| Crystal | Symmetry | Case | Method | Result |
|---|---|---|---|---|
| NaPd$_{4}$Zn$_{8}$ | I4/mmm | partner: Mg(0001), face: (1 0 0) | r²SCAN+rVV10 | work of adhesion to Mg(0001) (r2SCAN+rVV10) 2.04 J/m^2; W$_{ad}$/W$_{coh}$ with Mg(0001) (r²SCAN+rVV10) 1.439 |
| BeGeAs2 | I-42d | - | r²SCAN+rVV10 | work of adhesion to Mg(0001) (r2SCAN+rVV10) 1.29 J/m^2 |
| Zr$_{5}$N$_{2}$ | C2/c | - | r²SCAN+rVV10 | work of adhesion to Mg(0001) (r2SCAN+rVV10) 2.69 J/m^2 |
| Y$_{2}$Ge | Cmcm | partner: Mg(0001), face: (0 1 1) | r²SCAN+rVV10 | work of adhesion to Mg(0001) (r2SCAN+rVV10) 1.58 J/m^2; W$_{ad}$/W$_{coh}$ with Mg(0001) (r²SCAN+rVV10) 1.117; r2SCAN+rVV10 interfacial energy with Mg(0001) 0.32 J/m^2 |